Relaxed structures from a DFT study of amorphous Ti48Al12N40; melt-quenched

They can include metastable forms, forms that only their symmetry keeps from distorting, and reference structures, such as a clean host or a free molecule. Many lattices were held, and may come from another functional. Learned potentials proposed many of the starting structures, and made any amorphous part.

A cell of the glass (17 Al, 56 N and 67 Ti atoms), relaxed in PBEsol with its volume free:
140
Lattice="11.8205 0 0 0 11.8205 0 0 0 11.8205" pbc="T T T"
Ti 7.958 4.802 0.009
N 10.97 10.81 0.009
N 7.914 6.737 0.084
Ti 7.597 8.68 0.14
N 5.223 2.598 0.222
Ti 10.374 8.926 0.228
N 3.988 0.3 0.415
Ti 0.208 0.737 0.437
Al 5.933 6.411 0.404
Ti 7.46 2.054 0.481
Ti 3.038 2.301 0.462
N 11.42 2.826 0.501
Ti 10.709 4.799 0.473
N 0.498 8.343 0.524
Ti 2.569 8.229 0.742
N 8.986 3.47 1.058
Ti 9.44 11.525 1.272
N 3.028 4.27 1.391
Ti 2.722 11.059 1.381
N 9.055 8.652 1.606
Ti 5.298 4.013 1.695
Ti 5.126 1.181 1.78
Ti 1.051 3.848 1.834
N 11.714 5.643 1.936
Al 5.408 8.409 1.884
N 6.817 5.379 2.02
Al 6.823 10.73 2.044
Ti 10.251 2.363 2.076
N 11.016 0.48 2.207
Ti 8.157 6.882 2.157
Al 0.333 7.454 2.191
N 6.584 2.492 2.378
Ti 3.507 5.871 2.724
N 2.179 7.424 2.655
Ti 7.968 3.862 2.858
Ti 0.739 1.303 3.248
N 5.488 9.878 3.186
N 8.495 11.031 3.194
N 3.242 11.165 3.21
Al 3.165 2.797 3.338
Ti 9.678 9.293 3.27
Ti 7.683 1.115 3.389
N 11.578 3.195 3.373
Ti 3.337 9.029 3.371
Al 10.849 5.053 3.464
N 4.792 7.288 3.46
N 4.615 4.383 3.654
N 11.406 8.402 3.66
Ti 10.266 0.086 4.12
Ti 6.064 5.751 4.065
Ti 5.721 2.692 4.293
Ti 5.011 11.548 4.256
Ti 5.81 8.558 4.52
Ti 1.789 6.901 4.632
N 0.365 11.57 4.582
N 7.907 2.74 4.687
N 1.936 1.767 4.761
Ti 10.026 2.769 4.784
Ti 0.976 3.748 4.828
Al 8.775 5.51 4.822
N 0.183 5.715 4.928
Al 8.205 7.95 4.887
N 2.127 9.139 4.897
Ti 2.348 11.406 4.896
Al 7.786 10.686 5.035
N 6.579 0.519 5.14
Ti 0.242 9.668 5.067
Ti 10.791 7.298 5.224
Ti 3.817 4.774 5.498
N 3.931 0.114 6.017
N 10.107 1.09 6.051
Ti 0.369 1.161 6.137
N 3.012 6.593 6.146
Ti 8.155 1.34 6.196
Ti 3.163 2.192 6.213
N 5.225 2.87 6.223
Ti 7.19 3.951 6.198
N 5.674 5.367 6.169
N 4.82 8.835 6.159
N 11.506 3.17 6.28
Ti 10.734 5.04 6.641
Ti 2.996 8.623 6.614
N 11.504 8.58 6.643
Ti 5.485 0.97 6.877
Al 6.475 9.32 6.949
Al 9.597 9.276 6.862
Ti 5.05 6.98 7.047
N 2.996 3.925 7.337
Ti 8.34 6.813 7.319
N 8.136 2.828 7.605
Al 10.281 11.697 7.574
N 1.849 1.568 7.748
Ti 10.173 2.515 7.718
Ti 2.81 11.648 7.747
Ti 0.998 3.475 7.755
Ti 4.978 4.169 7.879
N 0.582 5.503 7.893
Ti 2.56 5.784 7.978
N 6.62 7.7 7.958
Ti 0.383 9.918 8.027
Ti 11.431 7.255 8.123
Al 7.689 11.275 8.1
N 9.785 5.992 8.324
N 3.503 7.642 8.447
Ti 8.426 4.395 8.918
Al 5.151 10.865 8.964
Ti 7.193 1.924 9.107
N 5.25 2.428 9.051
Ti 0.566 0.915 9.16
Ti 3.144 2.63 9.223
N 1.592 10.952 9.242
N 11.396 2.824 9.276
Al 2.74 9.206 9.295
Ti 11.108 4.875 9.428
Al 6.679 6.384 9.418
N 0.704 8.484 9.372
Ti 7.469 8.948 9.37
N 3.843 4.797 9.679
Ti 4.227 6.826 10.029
Ti 9.241 6.88 10.3
Ti 9.629 11.03 10.266
N 7.612 3.236 10.507
Ti 5.582 3.9 10.54
N 9.15 8.96 10.509
N 9.572 4.824 10.637
N 5.956 7.993 10.553
Ti 2.801 11.725 10.629
Ti 5.062 1.186 10.674
N 1.77 1.526 10.771
Ti 0.757 3.139 10.807
Ti 0.675 7.069 10.805
Ti 9.743 2.65 10.909
N 0.598 5.111 11.012
Ti 0.78 9.982 10.966
Al 7.106 11.381 11.031
N 2.61 6.9 11.14
Ti 2.674 4.957 11.3
Ti 4.922 9.537 11.257
N 2.844 9.767 11.322
N 8.74 0.723 11.361

A cell of the glass (17 Al, 56 N and 67 Ti atoms), relaxed in PBEsol with its volume free:
140
Lattice="11.8578 0 0 0 11.8578 0 0 0 11.8578" pbc="T T T"
Ti 10.426 0.875 0.097
Ti 1.633 5.514 0.106
N 11.699 6.716 0.082
Ti 3.211 1.98 0.183
N 10.163 10.586 0.209
Ti 5.714 11.39 0.236
Ti 10.412 8.445 0.262
Ti 7.356 4.835 0.443
Al 6.401 7.918 0.479
Ti 1.257 8.283 0.474
Ti 4.266 4.688 0.643
N 7.578 2.894 0.742
N 2.384 3.75 0.69
Ti 0.41 3.027 1.104
N 7.489 11.245 1.056
N 0.219 0.932 1.229
N 3.103 9.062 1.41
Al 7.762 1.202 1.533
Al 8.664 6.926 1.492
Ti 11.734 10.78 1.565
Ti 2.817 11.186 1.568
Ti 9.394 3.266 1.653
N 10.966 4.581 1.732
Al 8.896 10.262 1.705
Ti 3.554 7.037 1.787
N 11.765 8.669 1.841
N 1.669 6.651 1.888
N 3.061 1.287 2.159
Ti 11.577 6.444 2.152
Ti 3.138 3.261 2.617
Ti 5.997 6.189 2.568
Al 4.714 9.316 2.645
Ti 4.979 1.309 2.683
N 3.975 5.217 2.654
Ti 1.238 1.177 3.02
Ti 10.215 8.618 3.029
N 10.193 10.742 3.018
Ti 1.713 8.948 3.107
N 1.296 10.953 3.066
Ti 6.638 11.172 3.091
Al 10.114 0.805 3.204
N 1.277 3.428 3.23
Al 7.482 8.458 3.221
N 6.946 1.248 3.273
N 9.088 3.582 3.6
Ti 11.223 3.864 3.597
Ti 1.937 5.563 3.65
N 4.809 7.539 3.596
Ti 7.013 3.218 3.817
Ti 8.69 5.59 3.77
N 4.813 2.879 3.923
N 3.44 9.868 4.046
N 6.703 5.299 4.149
N 11.534 5.759 4.12
Ti 4.652 4.746 4.512
N 1.923 7.409 4.52
Ti 11.63 10.511 4.473
Ti 8.766 10.413 4.724
N 9.076 0.575 4.884
Ti 11.847 7.581 4.898
N 10.412 8.983 4.962
Ti 2.248 11.189 4.95
N 1.987 1.343 5.079
Ti 3.62 8.239 5.094
N 6.816 10.79 5.074
Ti 6.078 7.207 5.161
Ti 4.872 10.685 5.208
Ti 9.415 2.441 5.341
Ti 1.489 3.302 5.314
Ti 3.893 1.816 5.384
N 2.8 4.802 5.425
Ti 7.105 0.897 5.462
N 11.318 3.176 5.529
Al 0.154 1.021 5.57
N 9.065 5.824 5.62
N 7.444 2.952 5.752
Ti 10.888 5.19 5.944
Ti 9.114 7.815 5.911
Ti 7.271 4.912 6.113
N 5.296 5.515 6.31
Ti 1.93 6.384 6.305
N 5.244 8.836 6.299
N 8.817 9.83 6.674
Ti 9.916 11.587 6.745
Al 1.382 9.134 6.887
N 2.963 7.845 7.123
Ti 6.875 9.939 7.053
N 3.976 2.292 7.247
Ti 3.809 4.379 7.178
N 9.569 1.534 7.289
Al 4.94 0.542 7.418
N 6.832 0.973 7.525
Ti 11.242 2.682 7.51
Al 11.317 7.273 7.547
Ti 4.928 7.076 7.554
Ti 8.07 2.686 7.705
Ti 3.984 9.553 7.774
N 7.909 4.863 7.952
Al 7.625 7.028 8.029
Ti 0.609 11.633 7.989
Al 0.878 4.851 8.134
Ti 2.274 2.004 8.292
Ti 9.225 9.336 8.53
N 10.609 10.872 8.485
Ti 9.719 4.99 8.842
N 2.378 0.025 8.882
N 4.164 5.409 8.911
N 0.318 1.579 9.018
Ti 2.675 6.889 8.972
N 9.948 3.068 9.094
Ti 10.169 0.974 9.182
N 7.545 10.335 9.154
N 4.441 8.039 9.278
Ti 6.963 0.449 9.359
Al 1.816 9.866 9.546
Ti 6.966 4.798 9.629
Ti 6.191 8.935 9.819
Al 3.028 4.103 9.854
N 1.442 5.279 9.975
Ti 3.909 11.589 10.048
Ti 0.143 6.991 10.07
Ti 11.787 3.294 10.206
Ti 11.159 10.347 10.309
Al 4.998 6.339 10.404
N 1.787 8.116 10.36
Ti 1.132 0.531 10.649
N 8.659 0.843 10.629
N 8.607 5.08 10.634
Al 8.544 7.169 10.584
N 5.447 0.901 10.676
Ti 8.822 2.883 10.733
N 4.969 10.075 10.945
Ti 8.435 10.784 10.987
N 5.721 4.653 11.14
Ti 3.71 8.579 11.1
Ti 5.929 2.599 11.466
N 2.842 0.036 11.642
N 3.586 6.419 11.703
N 10.526 2.981 11.785
Ti 10.316 5.212 11.817

A cell of the glass (17 Al, 56 N and 67 Ti atoms), relaxed in PBEsol with its volume free:
140
Lattice="11.7603 0 0 0 11.7603 0 0 0 11.7603" pbc="T T T"
N 11.189 5.233 0.19
N 8.266 5.858 0.241
N 7.575 3.318 0.257
N 10.593 8.038 0.402
Al 2.934 3.854 0.662
Ti 2.41 6.655 0.715
N 8.575 9.752 0.726
Al 4.257 10.779 0.656
Ti 5.65 3.455 0.921
N 0.538 10.405 0.967
Ti 6.515 6.653 1.056
N 4.389 6.936 1.085
Al 8.259 1.729 1.184
Ti 6.58 9.531 1.176
Ti 9.964 6.301 1.363
Al 1.26 1.93 1.584
Al 10.541 2.706 1.744
N 1.958 8.231 1.847
Al 0.457 4.826 2.003
Ti 11.733 8.617 1.994
Al 3.839 1.651 2.134
Ti 8.008 4.311 2.069
Ti 2.047 11.088 2.11
Ti 8.764 11.124 2.125
Ti 11.224 11.671 2.052
N 2.33 5.301 2.201
Al 8.831 8.537 2.273
N 6.182 4.989 2.362
Ti 3.844 8.67 2.407
N 6.937 8.053 2.537
Ti 6.333 0.366 2.628
N 11.637 6.507 2.579
N 5.398 10.294 2.6
Ti 4.3 5.709 2.67
N 8.977 5.824 3.146
Ti 1.646 6.996 3.443
Ti 5.674 3.266 3.595
Ti 2.52 3.837 3.584
Ti 7.169 6.485 3.664
N 2.721 9.935 3.732
N 4.86 1.202 3.751
Ti 8.97 1.733 3.857
Al 10.421 7.042 3.915
N 3.754 7.267 3.912
N 7.663 11.657 3.949
N 7.662 3.379 4.009
N 10.602 11.588 3.987
N 11.756 8.619 4.08
Ti 6.787 9.477 4.05
Ti 4.339 10.951 4.136
Ti 0.044 1.616 4.167
Al 10.011 9.753 4.175
Ti 0.905 10.43 4.324
N 4.187 4.499 4.379
N 10.458 3.013 4.535
Ti 9.278 4.553 4.632
Ti 2.703 1.242 4.698
N 1.656 2.858 5.039
Ti 0.192 4.245 5.181
N 10.856 5.907 5.286
Ti 4.882 6.189 5.317
Ti 3.348 8.62 5.292
N 6.933 7.416 5.373
N 5.136 9.649 5.384
N 0.912 0.366 5.48
Al 5.304 1.365 5.615
Ti 7.878 0.165 5.902
N 3.668 0.14 5.982
Ti 7.118 3.321 5.961
Ti 11.558 8.395 6.106
Ti 4.051 3.715 6.202
Ti 8.639 8.693 6.169
Ti 10.769 11.43 6.24
Ti 9.885 2.574 6.494
N 8.747 4.438 6.579
N 5.771 4.741 6.625
Ti 5.862 8.396 6.686
Ti 0.941 1.967 6.833
Ti 7.36 5.952 6.854
N 4.083 7.35 6.854
Ti 1.789 11.002 6.892
Al 2.15 6.865 7.044
N 11.635 3.821 7.078
Ti 4.708 10.743 7.124
N 9.001 10.739 7.113
N 8.064 1.914 7.196
Ti 10.393 5.474 7.15
N 9.935 7.701 7.244
N 0.078 10.135 7.544
Al 3.679 1.409 7.596
N 10.91 1.285 7.657
Al 1.715 4.372 7.674
N 2.891 9.839 7.921
Ti 6.356 1.398 8.14
Ti 4.917 5.923 8.074
N 1.976 0.782 8.237
Ti 7.445 10.206 8.26
Ti 9.105 0.701 8.514
Ti 8.364 3.794 8.535
N 5.675 9.398 8.482
Ti 10.12 9.567 8.47
N 7.274 5.873 8.833
Ti 3.95 8.493 8.77
Ti 11.081 3.177 8.938
Ti 1.048 8.859 8.935
Ti 9.198 6.93 9.003
Ti 0.165 0.122 9.056
N 6.562 3.155 9.212
N 10.02 5.064 9.198
Ti 6.584 7.755 9.433
N 7.272 0.137 9.473
Ti 2.047 2.364 9.522
Al 4.712 3.435 9.516
N 1.233 4.323 9.501
N 11.039 8.223 9.578
N 8.387 8.968 9.583
Ti 2.836 11.14 9.563
N 9.294 2.445 9.844
Ti 2.457 5.925 9.778
N 4.539 6.869 9.834
N 10.165 11.262 9.976
Ti 5.548 10.798 10.067
N 1.1 10.424 10.203
N 0.33 1.86 10.306
Ti 7.398 1.945 10.545
Ti 7.008 4.847 10.557
N 1.825 7.578 10.637
N 3.78 9.734 10.566
Ti 8.394 10.757 10.767
Ti 11.633 6.936 10.893
Ti 10.4 1.284 11.066
Ti 9.462 4.215 11.121
Al 4.245 1.402 11.158
Ti 0.507 3.802 11.236
Ti 11.094 9.818 11.215
Al 4.593 5.5 11.271
Ti 8.605 7.999 11.401
Ti 4.628 8.198 11.38
N 6.569 8.199 11.383
Ti 1.992 9.323 11.674
